* Cr3Be3C in Fd-3m: r2SCAN meta-GGA volume 9.5 Å³ per atom
* CaY2Po4 in Cmcm, #63: r2SCAN+rVV10 volume 35.5 Å³ per atom
* BaCuGaP2 in P21/c: r2SCAN meta-GGA volume 20.5 Å³ per atom
* Ca2Ni3 in P4332: r2SCAN meta-GGA volume 18.5 Å³ per atom